Computed values

Formula & Symmetry & System & Theory & Remark & Result \\
\hline
4H-SiC & P63mc & Ge on Si's site next to interstitial F, 4H polytype, charge -1, on the Si site with 4 C at 1.88 to 1.89 Å, atom: F with 3 Si at 1.87 Å and 6 C at 2.27 to 2.30 Å, part of the defect & r2SCAN ΔSCF & such values missed their lab check, which had only other elements & F 1s core-level shift with respect to F_C in the +1 charge state -2.76 eV; F 1s initial-state CLS vs. F_C (q = +1) -2.86 eV; core-hole screening contribution to the F 1s binding-energy shift with respect to substitutional F_C with charge +1 0.10 eV \\
bare (110)-oriented molybdenum surface & - & F atom (bonded to Ta) of intact adsorbed TaF5, adsorption density 0.89 nm⁻² & r2SCAN ΔSCF on r2SCAN+rVV10 geometries & not checked against measurements; partly dissociated, with a bond stretched by over 18% & ΔE$_B$(F 1s) + Φ(adsorbate-free surface), relative to the average over 5 F bonded to Ta in gaseous TaF$_5$ -3.84 eV; initial-state part of the F 1s shift (relative to F bonded to Ta in gaseous TaF5, a mean over 5 such atoms, after adding the adsorbate-free surface's work function) -1.18 eV; final-state (screening) part of the F 1s shift (relative to F bonded to Ta in gaseous TaF5, a mean over 5 such atoms, after adding the adsorbate-free surface's work function) -2.66 eV \\
TMS-functionalized α-cristobalite SiO$_2$(101) with 2.4 O-TMS and 2.4 OH per nm² & - & F atom (in F3S; bonded to S; F-S 1.73 Å; one of 2 alike) of reacted SF4 (split into CH3F3S (with CH3 from the slab, with no bond to the surface) and F (on Si)), adsorption density 0.61 nm⁻² & PBEsol ΔSCF on r2SCAN+rVV10 geometries & not checked against measurements; one of several forms of this termination; other products may be lower & F 1s chemical shift referenced to gas-phase SF$_4$, mean of 4 F bonded to S -3.88 eV \\
hydroxylated wurtzite ZnO(0001) (5.6 bridging OH/nm²) & - & F atom (bonded to 2 Zn of the surface) of reacted NF3 (split into NO (with O from the slab, on O) and 3 × F (on Zn)), adsorption density 0.92 nm⁻² & r2SCAN ΔSCF on r2SCAN+rVV10 geometries & not checked against measurements; the slab has an unscreened polarization field; other products may be lower & ΔBE(F 1s) vs. F bonded to N in NF$_3$(g) -8.17 eV; F 1s BE shift, initial-state part (reference: F bonded to N in gas-phase NF$_3$) -5.96 eV; F 1s BE shift due to final-state effects, referenced to F bound to N in NF$_3$ vapor -2.21 eV \\